ε-In2S3, under +1.8% shear between [11-20] and [1-100] by DFT-HSE06 → calculated energy gap 1.47 eV [measured: unstrained In2S3 (β, I41/amd): band gap = 2.1 eV (indirect)]